Calculated properties

With r2SCAN+U+rVV10, we obtain for CuMnVI<sub>6</sub> (P-1) (remark: the magnetic order is undecided) a net magnetization of 0.33 Bohr magnetons per atom. Calculations on MnTiTe<sub>2</sub> (Pc) with r2SCAN+rVV10 yield a net magnetization of 0.00 Bohr magnetons per atom. Calculations on Cu<sub>2</sub>ZnMn(AsO<sub>4</sub>)<sub>2</sub> (P1) with r2SCAN+U yield a net magnetization of 0.00 Bohr magnetons per atom. Calculations on Bi<sub>2</sub>Ga<sub>4</sub>O<sub>8</sub>(O<sub>2</sub>) (P2<sub>1</sub>2<sub>1</sub>2) with r2SCAN+rVV10 yield a net magnetization of 0.00 Bohr magnetons per atom. With r2SCAN meta-GGA, we obtain for Ni<sub>3</sub>BeSi<sub>4</sub> (P-1) a net magnetization of 0.00 Bohr magnetons per atom. Calculations on orthorhombic ZnSiN2 (Pna21) with r2SCAN meta-GGA yield a net magnetization of 0.00 Bohr magnetons per atom. With r2SCAN meta-GGA, we obtain for LuCo2Tl (Pmma) (remark: the magnetic order is undecided) a net magnetization of 0.00 Bohr magnetons per atom. With r2SCAN+rVV10, we obtain for NiZnAsBr (Pmmn) a net magnetization of 0.00 Bohr magnetons per atom.